r2SCAN predicts that a (10-11)-oriented Pd2Mo surface in R-3m (slab thickness = 11.9 Å) has a density of states N(E) averaged over approximately E_F ± 0.2 eV of 1.079 states/eV per atom.
PBEsol gives a neutral missing Sb atom (site 1 of 7) in Ga6In2AsSb7 in Cm (supercell size: 48 atoms, reference: pure elements) (remark: doubtful) an E_form of 2.64 eV.
r2SCAN gives PtIrRu4W2 in Amm2 a polycrystalline transverse sound velocity of 3.461 km/s and an elastic Debye temperature θ_D of 472.1 K.
PBEsol gives TlAlNi3Y in Imma an atomic volume of 15.9 Å^3/atom.
HSE06 gives the (100) surface of ZrMoN in P4/nmm (6.4 Å film) an electron work function of 3.13 eV.
MS1 gives a Bi dopant on a S site (site 1 of 4) in 8H-zinc sulphide (substituted fraction x = 1/32) (remark: doubtful: it includes the strain energy of another functional's geometry) a substitutional energy of 3.62 eV.
r2SCAN+D3(BJ) gives a Pb dopant on a Ga site (next to 1 In and 3 Se) in ordered In0.5Ga0.5Se in P-6m2 (substituted fraction x = 1/12) a substitutional energy of 1.29 eV.
r2SCAN+SOC predicts that Ga4BAs4Sb in R3m (remark: doubtful: it includes the strain energy of another functional's geometry) has a ΔE_f of -0.17 eV atom⁻¹.
r2SCAN gives a neutral missing Cs atom in IrBaCsH6 in F-43m (supercell of 72 atoms) a calculated largest gap near E_F of 3.201 eV and a calculated occupied-unoccupied gap of 0.000 eV.
B3PW91 gives Cu2Sc2Ba2Te3Se3 in Cm a calculated band gap of 1.35 eV.
LDA gives a neutral missing Ga atom (site 2 of 5) in ordered GaAs0.4Sb0.6 in Cm (supercell of 30 atoms) a density of states N(E) averaged over approximately E_F ± 0.4 eV of 0.292 states/eV per atom.
PBEsol gives a (100)-oriented MnSrGe surface in P4/nmm (slab thickness = 7.9 Å) a magnetization M of 0.64 μ_B/atom.